Simulation summary

Within r²SCAN+rVV10, C18H10Cl2 (P-1) (6 GPa) (remark: doubtful) is found to have an electron effective mass of 3.69 m₀.
Hf3In2 (R-3m) (2 GPa) was studied in hybrid DFT (HSE06), where its computed band gap equals 0.00 eV.
Na2CO3 (P63/mmc) (-1.5% biaxial strain in the (0001) plane, other dimensions held) was studied in DFT (r2SCAN), where its energy difference ΔE with respect to the unstrained lattice equals 3.003 meV per atom and its average of the two in-plane principal stresses (tension taken as positive) equals -2.779 GPa.
InAlPAs (Pmn21) (using the InGaPAs cell parameters) was studied in HSE06@PBE, where its computed minimum direct band gap equals 1.968 eV.
Within DFT (PBEsol), ErIrSi3 (I4mm) (-0.8% uniaxial strain along [001]) is found to have an average DOS within approximately ±0.2 eV of the Fermi level of 1.610 states/eV per atom, a degree of spin polarisation around EF of -84.45 %, a largest single-site spin moment (m_max) of 2.472 Bohr magnetons, an energy difference ΔE with respect to the unstrained lattice of 0.585 meV per atom and an axial stress under uniaxial loading (tensile positive) of -1.324 GPa.
Within MS1, InCuO (P21/m) is found to have an average DOS within approximately ±0.4 eV of the Fermi level of 0.153 states/eV per atom.
YRu (Pm-3m) (ε_[111] = -2.25%, uniaxial) was studied in DFT (r2SCAN), where its computed band gap equals 0.00 eV.
TiSHCl (R3m) (biaxially strained by +0.8% in the (0001) plane) was studied in LDA (VWN), where its computed minimum direct band gap equals 1.314 eV.
Within HSEsol+SOC, PbSiCl6 (Fm-3m) (remark: doubtful) is found to have a hole effective mass (harmonic mean over directions) of 1.609 m₀.
Within DFT (r2SCAN), Ta2SnO6 (C2/m) (biaxially strained by -2.4% in the (001) plane) is found to have a d_max from Sn to its first coordination shell of 2.481 Å and an ε⊥ (normal to the (001) plane) of 2.430 %.
Within DFT (PBEsol), Au3BiTe4 (C2/m) is found to have a ΔHf of -0.08 eV per atom.
GaCoF6 (R-3) was studied in DFT (r2SCAN), where its volume per atom equals 11.6 Å³ per atom.
In2AlBSb4 (Amm2) was studied in DFT (PBEsol), where its volume per atom equals 28.6 Å³ per atom.
SrCuF4 (I4/mcm) was studied in DFT (PBEsol), where its ΔHf equals -2.74 eV per atom.
Within mBEEF, BeAg2SiTe4 (I-42m) is found to have a volume per atom of 27.9 Å³ per atom.
VPdAu (Pmmm) (+2% uniaxial strain along [001]) was studied in SCAN, where its average DOS within approximately ±0.2 eV of the Fermi level equals 0.700 states/eV per atom.
Within DFT (PBEsol), SrPtO3 (P63/mmc) is found to have a volume per atom of 13.8 Å³ per atom.
Within DFT (r2SCAN), Fe3Ir2Pt4Ni3 (P2/m) (remark: doubtful: it includes the strain energy of another functional's geometry) is found to have a ΔHf of -0.22 eV per atom.
Within DFT (r2SCAN), Sr2Ca2MgCdP4 (Cm) (-1% uniaxial strain along [100]) is found to have a volume per atom of 24.9 Å³ per atom.
Within rigid-ion Morse (force field), tialite (dialuminium titanium pentaoxide) (ε_[001] = -1%, uniaxial) (remark: doubtful: it relaxed to a cell whose proportions differ from the given one's by over 8%) is found to have a volume per atom of 10.2 Å³ per atom.
Within OFR2, TiHf2VO8 (C222) (biaxially strained by -2% in the (100) plane) is found to have a computed band gap of 0.00 eV.
Mn3Pt4Ni (Cmmm) (ε_[100] = +1.2%, uniaxial) was studied in DFT (PBEsol), where its computed band gap equals 0.00 eV.
NbPtCo2 (Amm2) was studied in PET-OMat-S (machine-learned potential), where its minimum optical phonon frequency ω_min at the Γ point (imaginary modes negative) equals 90.67 cm^-1.
Within DFT (PBEsol), PtNi (R-3m) (NM calculation) is found to have a unit-cell edge length a of 2.678 Å, a c lattice constant of 12.47 Å, a density of 16.32 g/cm^3 and a nearest-neighbor distance averaged over all atoms of 2.591 Å.
Within HSEsol, CsKGe2As2 (P3m1) is found to have an electron effective mass of 0.14 m₀.
2H-YCuO2 (P63/mmc) was studied in G0W0+BSE, where its electron–hole binding energy of the lowest direct excitonic state equals 1.048 eV, its lowest optically allowed excitonic transition energy equals 3.699 eV and its n_BSE(589 nm) equals 2.283.
Within DFT (r2SCAN), Ca2N2Br (C2/c) (biaxially strained by +1% in the (010) plane) is found to have a volume per atom of 18.3 Å³ per atom.
Within hybrid DFT (HSE06), SrCa2MoN4 (Pmn21) (8 GPa) is found to have a computed band gap of 3.61 eV.
Within hybrid DFT (HSE06), GaAl2P3 (Cc) (remark: doubtful) is found to have an electron effective mass of 0.32 m₀.
SrGeBr6 (Fm-3m) was studied in GW (G0W0 from r²SCAN), where its computed minimum direct band gap equals 2.702 eV.
CrPt4Ni3 (I4/mmm) was studied in PET-OMat-S (machine-learned potential), where its minimum optical phonon frequency ω_min at the Γ point (imaginary modes negative) equals 77.61 cm^-1.
Ba2Pd4AuBi3 (P-4m2) was studied in DFT (r2SCAN), where its ΔHf equals -0.65 eV per atom.